Computed values

Calculations on a surface Ru atom (bonded to 9 Ru, and to I of the adsorbate; 1.2 Å below the adsorbate-free surface's top heavy atom; one of 5 alike) beside reacted SiI4 (split into ISi (on O and Ru) and 3 × I (on Ru)) on Ru(0001) with a quarter monolayer of atomic oxygen adsorbed at hcp hollows in a (2×2) arrangement (surface concentration Γ = 0.99 nm⁻²) with PBEsol ΔSCF on r2SCAN+rVV10 geometries (remark: its lab check passed, but had no case like this; other products may be lower) yield a binding energy of the Ru 3d5/2 photoemission line (zero at the Fermi level, calibrated using one measured line) of 279.64 eV and a Ru 3d5/2 BE shift from the substrate signal of -0.35 eV.